- TiPdNi4 [F-43m]: HSE06 computed energy band gap 0.00 eV
- HfPt2Se5Te [P3m1, #156], using the VPt2Se5Te cell parameters: HSE06 computed energy band gap 0.00 eV
- Ti8Cr [I4/mmm]: r2SCAN+rVV10 computed energy band gap 0.00 eV
- InCuS [Pnma, #62]: SCAN0 (remark: doubtful) computed energy band gap 1.28 eV
- HfVSe2Te2 [P3m1, #156], under an applied pressure of 1.5 GPa: r2SCAN+rVV10 computed energy band gap 0.00 eV
- TaTi2Se4Te2 [P3m1, #156], under biaxial strain of +2% in the (0001) plane, other dimensions fixed: rMS-RPBEl computed energy band gap 0.00 eV
- Mo4IrRhCu2 [P4/mmm, #123], -3% (001) biaxial strain: r2SCAN+SOC computed energy band gap 0.00 eV
- Hf2Zr6ON [Fm-3m, #225]: HSE06 computed energy band gap 0.00 eV